First-principles data

When the removal of one surface atom as AlO(g) on initially unpassivated aluminum (100) surface with oxygen adsorbed to an areal density of 12.6 atoms/nm² (1.27 nm² slab cell) is calculated with r²SCAN+rVV10 (remark: not checked against measurements; a rebuilt layer, which a real surface needn't reach; an upper bound), the energy required for removal at the least strongly held site found, any ligands being taken from the surface is 6.93 eV. We ran HSE06//r²SCAN+rVV10 on the removal of one surface atom as GeF3(g) on initially unpassivated, dimerized germanium (100) in the buckled p(2×2) structure, after adsorbing 15.6 fluorine atoms per nm² (1.28 nm² slab cell) (remark: not checked against measurements; a rebuilt layer, which a real surface needn't reach; an upper bound) and found that its energy required for removal at the least strongly held site found, any ligands being taken from the surface is 2.19 eV. When the removal of one surface atom as NH3(g) on GaN(0001) after 7.6 HCl per nm² adsorb on a surface having three Ga–OH and one Ga–H2O per four top-layer Ga atoms (1.05 nm² slab cell) is calculated with r²SCAN+rVV10 (remark: not checked against measurements; a rebuilt layer, which a real surface needn't reach; an upper bound; the polar slab has an unscreened field; the starting surface has a lower form), the energy required for removal at the least strongly held site found, any ligands being taken from the surface is 1.41 eV. We ran HSE06//r²SCAN+rVV10 on the removal of one surface atom as SiCl4(g) on chlorine-modified β-Si3N4(10-10), obtained from the clean surface by replacing 3.0 N/nm² with 3 Cl apiece (1.32 nm² slab cell) (remark: not checked against measurements; a rebuilt layer, which a real surface needn't reach; an upper bound; this coverage is unstable against its neighbours, or a lower structure was missed) and found that its energy required for removal at the least strongly held site found, any ligands being taken from the surface is 4.71 eV. When the removal of one surface atom as SnCl4(g) on hydroxylated rutile SnO2(110), with 4.7 terminal OH and 4.7 bridging OH per nm², after replacing 9.3 OH per nm² by Cl (1.29 nm² slab cell) is calculated with RPBE//r²SCAN+rVV10 (remark: not checked against measurements; an upper bound; sensitive to the slab's thickness), the energy required for removal at the least strongly held site found, any ligands being taken from the surface is 0.57 eV. When the removal of one surface atom as HfBr4(g) on initially bare HfO2(-111) (monoclinic phase) + 5.3 HBr/nm² adsorbed (1.31 nm² slab cell) is calculated with rev-vdW-DF2//r²SCAN+rVV10 (remark: not checked against measurements; a rebuilt layer, which a real surface needn't reach; an upper bound), the energy required for removal at the least strongly held site found, any ligands being taken from the surface is 4.80 eV. We ran r²SCAN+rVV10 on the removal of one surface atom as GaCl3(g) on GaAs (110) surface, bare before adsorption, with 5.9 × 10¹⁴ Cl atoms/cm² adsorbed (1.35 nm² slab cell) (remark: not checked against measurements; a rebuilt layer, which a real surface needn't reach; an upper bound) and found that its energy required for removal at the least strongly held site found, any ligands being taken from the surface is 3.83 eV. We ran r²SCAN+rVV10 on the removal of one surface atom as SiI2(g) on partially I-substituted Si(100)-(2×1):H (one H per dimer atom, 6.8 H nm⁻² exchanged for I) (1.18 nm² slab cell) (remark: not checked against measurements; an upper bound) and found that its energy required for removal at the least strongly held site found, any ligands being taken from the surface is 5.27 eV. When the removal of one surface atom as CO2(g) on originally adsorbate-free diamond(100) with rows of non-buckled dimers in 2×1 order, with 7.9 O nm⁻² added by adsorption (1.01 nm² slab cell) is calculated with rev-vdW-DF2//r²SCAN+rVV10 (remark: not checked against measurements; a rebuilt layer, which a real surface needn't reach; an upper bound; its electronic state is in doubt; r2SCAN+rVV10's magnetism here may be an artefact), the energy required for removal at the least strongly held site found, any ligands being taken from the surface is 3.59 eV. We ran r²SCAN+rVV10 on the removal of one surface atom as Ni(g) on initially bare Ni(111), after adsorbing 19.2 S per nm² (0.62 nm² cell) (remark: not checked against measurements; a rebuilt layer, which a real surface needn't reach; an upper bound; its electronic state is in doubt) and found that its energy required for removal at the least strongly held site found, any ligands being taken from the surface is 5.43 eV. When the removal of one surface atom as ZnBr2(g) on initially bare wurtzite ZnO(10-10) with 3.0 O per 100 Å² each replaced by 2 Br (1.34 nm² slab cell) is calculated with HSE06//r²SCAN+rVV10 (remark: not checked against measurements; a rebuilt layer, which a real surface needn't reach; an upper bound), the energy required for removal at the least strongly held site found, any ligands being taken from the surface is 2.11 eV. When the removal of one surface atom as MoCl5(g) on initially unpassivated molybdenum (110) surface with chlorine adsorbed to an areal density of 7.2 atoms/nm² (0.84 nm² slab cell) is calculated with rev-vdW-DF2//r²SCAN+rVV10 (remark: not checked against measurements; an upper bound), the energy required for removal at the least strongly held site found, any ligands being taken from the surface is 10.83 eV. We ran r²SCAN+rVV10 on the removal of one surface atom as PH3(g) on InP (110) surface, bare before adsorption, with 12.2 × 10¹⁴ H atoms/cm² adsorbed (1.47 nm² slab cell) (remark: not checked against measurements; a rebuilt layer, which a real surface needn't reach; an upper bound) and found that its energy required for removal at the least strongly held site found, any ligands being taken from the surface is 0.25 eV. When the removal of one surface atom as GeF4(g) on Si0.5Ge0.5(100)-(2×1) with one Cl per dimer atom, after substituting F for 4.9 Cl per nm² (1.23 nm² slab cell) is calculated with HSE06//r²SCAN+rVV10 (remark: not checked against measurements; a rebuilt layer, which a real surface needn't reach; an upper bound; one random arrangement of the alloy), the energy required for removal at the least strongly held site found, any ligands being taken from the surface is 5.97 eV. When the removal of one surface atom as InF3(g) on hydroxyl-terminated bixbyite In2O3(111) (3.4 bridging OH nm⁻²) with an additional 3.4 HF nm⁻² adsorbed (1.78 nm² slab cell) is calculated with rev-vdW-DF2//r²SCAN+rVV10 (remark: not checked against measurements; a rebuilt layer, which a real surface needn't reach; an upper bound), the energy required for removal at the least strongly held site found, any ligands being taken from the surface is 5.11 eV. We ran r²SCAN+rVV10 on the removal of one surface atom as SiCl4(g) on initially bare α-quartz SiO2(0001), closed by siloxane bridges, after adsorbing 2.8 HCl per nm² (1.44 nm² cell) (remark: not checked against measurements; a rebuilt layer, which a real surface needn't reach; an upper bound) and found that its energy required for removal at the least strongly held site found, any ligands being taken from the surface is 6.05 eV. When the removal of one surface atom as AlBr3(g) on hydroxylated α-Al2O3(0001) with 15.3 bridge-bonded OH per nm², in which 10.2 OH per nm² have been substituted by Br (1.37 nm² slab cell) is calculated with RPBE//r²SCAN+rVV10 (remark: not checked against measurements; a rebuilt layer, which a real surface needn't reach; an upper bound), the energy required for removal at the least strongly held site found, any ligands being taken from the surface is -0.10 eV. We ran r²SCAN+rVV10 on the removal of one surface atom as SiF(g) on 4H-SiC(0001), with one H on each top Si atom, after replacing 9.2 H per nm² by F (0.98 nm² slab cell) (remark: not checked against measurements; a rebuilt layer, which a real surface needn't reach; an upper bound; on the hexagonally stacked one of this polytype's two terraces) and found that its energy required for removal at the least strongly held site found, any ligands being taken from the surface is 9.63 eV. We ran rev-vdW-DF2//r²SCAN+rVV10 on the removal of one surface atom as RuO(g) on initially unpassivated ruthenium (0001) surface with oxygen adsorbed to an areal density of 23.8 atoms/nm² (0.76 nm² slab cell) (remark: not checked against measurements; a rebuilt layer, which a real surface needn't reach; an upper bound; r2SCAN+rVV10's magnetism here may be an artefact) and found that its energy required for removal at the least strongly held site found, any ligands being taken from the surface is 5.91 eV. We ran HSE06//r²SCAN+rVV10 on the removal of one surface atom as AlCl3(g) on AlN(10-10), with one NH2 on each top Al and one H on each top N, after replacing 6.5 NH2 per nm² by Cl (0.93 nm² cell) (remark: not checked against measurements; an upper bound) and found that its energy required for removal at the least strongly held site found, any ligands being taken from the surface is 5.61 eV. When the removal of one surface atom as CuI(g) on initially unpassivated copper (111) surface with iodine adsorbed to an areal density of 13.7 atoms/nm² (0.66 nm² slab cell) is calculated with r²SCAN+rVV10 (remark: not checked against measurements; a rebuilt layer, which a real surface needn't reach; an upper bound; r2SCAN+rVV10's magnetism here may be an artefact), the energy required for removal at the least strongly held site found, any ligands being taken from the surface is 3.50 eV. When the removal of one surface atom as H2O(g) on originally adsorbate-free (111) facet of bixbyite Y2O3 after an uptake of 6.2 HF per nm² (1.94 nm² slab cell) is calculated with RPBE//r²SCAN+rVV10 (remark: not checked against measurements; a rebuilt layer, which a real surface needn't reach; an upper bound), the energy required for removal at the least strongly held site found, any ligands being taken from the surface is 0.37 eV. We ran rev-vdW-DF2//r²SCAN+rVV10 on the removal of one surface atom as RhO2(g) on initially unpassivated rhodium (100) surface with oxygen adsorbed to an areal density of 13.9 atoms/nm² (1.15 nm² slab cell) (remark: not checked against measurements; a rebuilt layer, which a real surface needn't reach; an upper bound; r2SCAN+rVV10's magnetism here may be an artefact) and found that its energy required for removal at the least strongly held site found, any ligands being taken from the surface is 4.39 eV. We ran RPBE//r²SCAN+rVV10 on the removal of one surface atom as AlH3(g) on RuAl (110) surface, bare before adsorption, with 16.0 × 10¹⁴ H atoms/cm² adsorbed (1.00 nm² slab cell) (remark: not checked against measurements; an upper bound; r2SCAN+rVV10's magnetism here may be an artefact) and found that its energy required for removal at the least strongly held site found, any ligands being taken from the surface is 5.47 eV. We ran rev-vdW-DF2//r²SCAN+rVV10 on the removal of one surface atom as Co(g) on initially bare CoSi2(111), ending in a Si-Co-Si trilayer, after adsorbing 16.4 F per nm² (1.10 nm² slab cell) (remark: not checked against measurements; a rebuilt layer, which a real surface needn't reach; an upper bound; r2SCAN+rVV10's magnetism here may be an artefact) and found that its energy required for removal at the least strongly held site found, any ligands being taken from the surface is 5.31 eV. When the removal of one surface atom as TiCl4(g) on initially bare anatase TiO2(101), after adsorbing 7.8 HCl per nm² (1.16 nm² cell) is calculated with HSE06//r²SCAN+rVV10 (remark: not checked against measurements; an upper bound), the energy required for removal at the least strongly held site found, any ligands being taken from the surface is 0.74 eV. We ran rev-vdW-DF2//r²SCAN+rVV10 on the removal of one surface atom as H2O(g) on initially clean α-MoO3(010) surface after adsorption of 10.8 HF molecules per nm² (1.29 nm² slab cell) (remark: not checked against measurements; a rebuilt layer, which a real surface needn't reach; an upper bound; the slab may be too thin) and found that its energy required for removal at the least strongly held site found, any ligands being taken from the surface is 0.77 eV. We ran HSE06//r²SCAN+rVV10 on the removal of one surface atom as H2O(g) on rearranged bare (010)-oriented beta-Ga2O3 surface that has adsorbed 2.9 × 10¹⁴ HCl molecules/cm² (1.37 nm² slab cell) (remark: not checked against measurements; an upper bound) and found that its energy required for removal at the least strongly held site found, any ligands being taken from the surface is 1.99 eV. We ran rev-vdW-DF2//r²SCAN+rVV10 on the removal of one surface atom as NiBr2(g) on NiAl (110) surface, bare before adsorption, with 17.3 × 10¹⁴ Br atoms/cm² adsorbed (0.92 nm² slab cell) (remark: not checked against measurements; a rebuilt layer, which a real surface needn't reach; an upper bound) and found that its energy required for removal at the least strongly held site found, any ligands being taken from the surface is 2.77 eV. When the removal of one surface atom as Ni(g) on hydrogen-modified NiSi(010) (initially bare, 28.3 adsorbed H/nm², Pnma indexing with b as the smallest lattice constant) (1.13 nm² slab cell) is calculated with rev-vdW-DF2//r²SCAN+rVV10 (remark: not checked against measurements; a rebuilt layer, which a real surface needn't reach; an upper bound; the starting surface has a lower form), the energy required for removal at the least strongly held site found, any ligands being taken from the surface is 5.53 eV. We ran rev-vdW-DF2//r²SCAN+rVV10 on the removal of one surface atom as H2O(g) on initially clean amorphous InGaZnO4 after adsorption of 1.7 HBr/nm² (1.16 nm² slab cell) (remark: not checked against measurements; a rebuilt layer, which a real surface needn't reach; an upper bound; one patch of a glass that a learned potential made) and found that its energy required for removal at the least strongly held site found, any ligands being taken from the surface is 2.07 eV. When the removal of one surface atom as LaF3(g) on surface-hydroxylated hexagonal La2O3(0001) with a rearranged, OH-bearing structure, after replacement of 5.0 × 10¹⁴ OH/cm² with F (1.20 nm² slab cell) is calculated with r²SCAN+rVV10 (remark: not checked against measurements; an upper bound), the energy required for removal at the least strongly held site found, any ligands being taken from the surface is 6.82 eV.